Calculated properties

We ran LAK on r2SCAN geometries on an O atom (bonded to 1 In and 3 Zn; 3.43 Å from the defect) at interstitial H (charge -1; as a hydroxyl; nearest metals Zn at 2.3 Å, Zn at 2.6 Å, Zn at 2.6 Å, In at 2.7 Å and Zn at 2.9 Å) in amorphous InGaZnO4 quenched at 3 K/ps (remark: such values missed their lab check; a learned potential made the glass; metals trap two of the electrons, and in HSE06 such forms are almost never as stable as charge +1; includes a lasting rearrangement of the glass) and found that its ¹⁷O quadrupolar coupling constant C_Q is 3.00 MHz.